First-principles data

Formula  Theory  Longest Al–H bond in the adsorbed species [angstrom]
AlH2(N(CH3)2) adsorbed on Al-terminated D023-ZrAl3(110)  rev-vdW-DF2  1.84